Calculated properties

Within r2SCAN+rVV10, V_Se^0 in 1T-titanium diselenide (27-atom supercell at -3.6% (0001) epitaxial strain) is found to have a density of states within about 0.4 eV of the Fermi energy of 0.398 states/eV per atom.
Within LDA, Ge3N4 (P31c) is found to have an electron effective mass of 0.28 m_0.
Within LDA, In3AlP4 (Amm2) is found to have a volume per atom of 23.6 A^3/atom.
The (100) surface of GeSiO4 (Pmn21) (8.4 Å film) was studied in PBE, where its computed smallest valence-to-conduction band gap at the same k-point equals 1.120 eV.
NbW2O8 (Amm2) was studied in PBE, where its density of states within about 0.4 eV of the Fermi energy equals 0.171 states/eV per atom.
Within HSE06, a (100) slab of alpha-cristobalite silica (P41212) (10.1-Å-thick slab) is found to have an EA of 4.23 eV. In experiments on SiO2 (amorphous), the electron affinity is 0.9 eV (300 K, approximate).
8H-silicon carbide was studied in PBEsol, where its a equals 3.081 Å and its lattice parameter c equals 20.15 Å. As measured, it has a = 3.079, c = 20.147 Å (8H).
Within vdW-DF-cx, Ru2ZnGe (P4/mmm) (remark: doubtful: it includes the strain energy of another functional's geometry) is found to have a ΔH_f of -0.09 eV per atom.
Within r²SCAN, WMo (Imma) is found to have a density of states within about 0.2 eV of the Fermi energy of 0.473 states/eV per atom and a ⟨v_F⟩ of 7.550 10⁵ m/s.
Within PBE, a (010) slab of WMoO4 (Cmmm) (7.0-Å-thick slab) is found to have an E_vac − E_F of 5.55 eV.
Ge3Sn3P5N3 (P-6) was studied in PET-MAD-S 1.6 (machine-learned potential), where its volume per atom equals 20.3 A^3/atom.
A (10-10) slab of HfZr2N3 (P-3m1) (5.6-Å-thick slab) was studied in PBE, where its density of states within about 0.2 eV of the Fermi energy equals 0.491 states/eV per atom.